PBEsol+D3 gives tetragonal Ca2ZnO2Cl2 (space group I4/mmm, tetragonal) (at p = 5 GPa) a lowest zone-centre optic mode frequency (negative when imaginary) of 119.0 cm⁻¹. r²SCAN gives trigonal Te (uniaxial [1-100] strain of +2.4%) a lowest zone-centre optic mode frequency (negative when imaginary) of 81.04 cm⁻¹. LDA predicts that orthorhombic BN (space group Fmm2, orthorhombic) has a lowest zone-centre optic mode frequency (negative when imaginary) of 759.7 cm⁻¹. PBE+D3(BJ) predicts that trigonal PtSe2 (space group P-3m1, trigonal) (constrained to the PtS2 lattice) has a lowest zone-centre optic mode frequency (negative when imaginary) of 171.6 cm⁻¹. PBEsol gives δ-WN ((11-20)-plane biaxial strain: -1%) a lowest zone-centre optic mode frequency (negative when imaginary) of 494.4 cm⁻¹. PET-MAD-S 1.6+D3(BJ) (machine-learned potential) predicts that Janus SnSSe (space group P3m1, trigonal) ((0001)-plane biaxial strain: -0.75%) has a lowest zone-centre optic mode frequency (negative when imaginary) of 141.6 cm⁻¹. PBE gives La2SSe2 (space group P-6m2) (-1.5% biaxial strain in the (10-10) plane) a lowest zone-centre optic mode frequency (negative when imaginary) of -44.42 cm⁻¹, an average high-frequency dielectric constant of 5.986 and an orientationally averaged refractive index in the long-wavelength limit of 2.447. PBEsol gives trigonal MgZnSSe (space group P3m1, trigonal) a lowest zone-centre optic mode frequency (negative when imaginary) of 55.90 cm⁻¹. PBE+D4 gives monoclinic CaCdI4 (space group P2/m, monoclinic) a lowest zone-centre optic mode frequency (negative when imaginary) of 40.74 cm⁻¹. PET-MAD-S 1.6 (machine-learned potential) predicts that Sc4InN5 (space group C2/m) has a lowest zone-centre optic mode frequency (negative when imaginary) of 140.8 cm⁻¹. As measured, unstrained LuAlO3 (Pnma) has a refractive index of 1.94 (298 K, Ce-activated). PBEsol gives rhombohedral LuAlO3 (space group R3c, rhombohedral) ((0001)-plane biaxial strain: +1.6%) a lowest zone-centre optic mode frequency (negative when imaginary) of 94.76 cm⁻¹, an average high-frequency dielectric constant of 4.216, an orientationally averaged refractive index in the long-wavelength limit of 2.053 and a n_e − n_o of -0.049. SevenNet-0 (machine-learned potential) predicts that orthorhombic Ta2NbP3 (space group Amm2, orthorhombic) has a lowest zone-centre optic mode frequency (negative when imaginary) of 70.14 cm⁻¹. LDA predicts that trigonal Ga2TeSe (space group P3m1, trigonal) has a lowest zone-centre optic mode frequency (negative when imaginary) of 20.70 cm⁻¹. Buckingham (force field) gives anatase TiO2 ((110)-plane biaxial strain: -1%) a lowest zone-centre optic mode frequency (negative when imaginary) of 219.2 cm⁻¹. PET-OMat-S (machine-learned potential) predicts that NbSiC2 (space group R3m) has a lowest zone-centre optic mode frequency (negative when imaginary) of 150.1 cm⁻¹. PET-OMAD-S (machine-learned potential) predicts that monoclinic MgAl4GeN6 (space group Cm, monoclinic) has a lowest zone-centre optic mode frequency (negative when imaginary) of 199.7 cm⁻¹. PBE predicts that monoclinic LaAlTa2O8 (space group P2, monoclinic) has a lowest zone-centre optic mode frequency (negative when imaginary) of 50.79 cm⁻¹. PBE gives tetragonal GaAlBi2 (space group P-4m2, tetragonal) (uniaxial [001] strain of -2%) a lowest zone-centre optic mode frequency (negative when imaginary) of 33.73 cm⁻¹. PBE predicts that trigonal RhCo (space group P3m1, trigonal) (remark: not the ground state) has a lowest zone-centre optic mode frequency (negative when imaginary) of 93.36 cm⁻¹. optB88-vdW gives tetragonal ZnSnSb2 (space group I-42d, tetragonal) (at p = 1 GPa) a lowest zone-centre optic mode frequency (negative when imaginary) of 45.36 cm⁻¹. PBEsol gives cubic MnPd2Ge (space group Fm-3m, cubic) (constrained to the MnCo2Ge lattice) a lowest zone-centre optic mode frequency (negative when imaginary) of 200.2 cm⁻¹. MACE-MPA-0 (machine-learned potential) gives TaWCrN3 (space group P-6) a lowest zone-centre optic mode frequency (negative when imaginary) of 23.92 cm⁻¹. MACE-MPA-0 (machine-learned potential) predicts that orthorhombic Sc3AlN4 (space group Pmmm, orthorhombic) has a lowest zone-centre optic mode frequency (negative when imaginary) of -63.18 cm⁻¹. PET-OMat-S (machine-learned potential) predicts that rhombohedral Ga4InN5 (space group R-3m, rhombohedral) has a lowest zone-centre optic mode frequency (negative when imaginary) of 82.38 cm⁻¹. optB86b-vdW gives antiperovskite Ca3SnO (space group Pm-3m, cubic) ((001)-plane biaxial strain: +0.75%) a lowest zone-centre optic mode frequency (negative when imaginary) of 112.2 cm⁻¹. PBEsol predicts that monoclinic ZrSiN2O (space group Cc, monoclinic) has a lowest zone-centre optic mode frequency (negative when imaginary) of 117.8 cm⁻¹. MACE-MPA-0 (machine-learned potential) gives rutile NiF2 (+1.6% biaxial (001) strain at constant perpendicular cell length) a lowest zone-centre optic mode frequency (negative when imaginary) of 76.89 cm⁻¹. PET-OMat-S (machine-learned potential) predicts that a 2D sheet of CdI2 has a lowest zone-centre optic mode frequency (negative when imaginary) of 45.65 cm⁻¹. r²SCAN gives Al5InAs6 (space group P31m) a lowest zone-centre optic mode frequency (negative when imaginary) of 66.85 cm⁻¹, an average high-frequency dielectric constant of 8.674 and an orientationally averaged refractive index in the long-wavelength limit of 2.945. PET-OMat-S (machine-learned potential) predicts that marcasite-type RuSb2 ((100)-plane biaxial strain: +0.75%) has a lowest zone-centre optic mode frequency (negative when imaginary) of 87.60 cm⁻¹. In the lab, SnO2 (P42/mnm) shows an electronic permittivity of 4.1 (approximate value) and a refractive index of 2 (mean index). r²SCAN gives scrutinyite-type SnO2 a lowest zone-centre optic mode frequency (negative when imaginary) of 144.4 cm⁻¹, an average high-frequency dielectric constant of 4.211 and an orientationally averaged refractive index in the long-wavelength limit of 2.052. vdW-DF predicts that löllingite (FeAs2) has a lowest zone-centre optic mode frequency (negative when imaginary) of 124.5 cm⁻¹.